Calculations on Bi₂Ca₂Ba [P-3m1] with PET-OMAD-S (machine-learned potential) yield a K_0 of 27 GPa. With rVV10, we obtain for TiPd2In [Fm-3m] an elastic stiffness c44 of 61.38 GPa and a Poisson's ratio ν_H in the Hill approximation of 0.403. Calculations on NiPd₂ [I4/mmm] (+3% [001] uniaxial strain, lateral dimensions fixed) with OFR2 yield a net spin moment of 0.50 μB per atom. With rVV10, we obtain for Ge₂Sc₂Se₅ [R3m] a density of states within about 0.2 eV of the Fermi energy of 0.209 states/eV per atom, a Hill-averaged shear modulus G_H of 18.31 GPa, a Young's modulus E in the Hill approximation of 46.53 GPa, an elastic stiffness c11 of 83.81 GPa, an elastic stiffness c12 of 25.92 GPa and an elastic stiffness c13 of 17.73 GPa. With PET-OMat-S (machine-learned potential), we obtain for GaHg₂CuTe₂SeS [P1] a Hill-averaged shear modulus G_H of 17.79 GPa, a Young's modulus E in the Hill approximation of 47.12 GPa, a Γ-point frequency of the computational cell's topmost phonon branch of 274.8 cm^-1, a ΔE_mix vs. Cm CuHg₂GaTe₃S and Cm CuHg₂GaSe₃S of 1.280 meV atom⁻¹, a Poisson's ratio ν_H in the Hill approximation of 0.325 and a longitudinal sound speed in the polycrystalline material of 3.217 km/s. With r²SCAN, we obtain for hcp Au (+0.5% uniaxial strain parallel to [11-20]) a minimum optical phonon frequency ω_min at the Γ point (imaginary modes negative) of 33.35 cm^-1. With GGA-PBEsol, we obtain for NiAs-type MgTe ((11-20) in-plane biaxial strain of -1.5%) (remark: without LO-TO splitting) a maximum zone-center phonon frequency (no LO-TO splitting) of 314 cm^-1. Calculations on InSb3P2As2 [Cm] with GGA-PBEsol yield an average Sb-site bond length (4 nearest neighbors) of 2.757 angstrom.